[r²SCAN] stack of monoclinic HfO2(010) between TiN(001) electrodes, at interface 1 (remark: one small model of the interface): areal number density of N-Hf interface bonds (electrode to oxide) = 6.6 per nm², average N-Hf bond length across the metal gate/oxide interface = 2.35 Å, areal number density of Ti-O interface bonds (electrode to oxide) = 11.2 per nm², average Ti-O bond length across the metal gate/oxide interface = 2.16 Å
[r²SCAN] TaN/a-HfO2/TaN metal–insulator–metal (MIM) stack with (001) electrode faces, at interface 1 (remark: one small model of the interface): areal number density of N-Hf interface bonds (electrode to oxide) = 5.6 per nm², average N-Hf bond length across the metal gate/oxide interface = 2.27 Å, areal number density of Ta-O interface bonds (electrode to oxide) = 9.6 per nm², average Ta-O bond length across the metal gate/oxide interface = 2.13 Å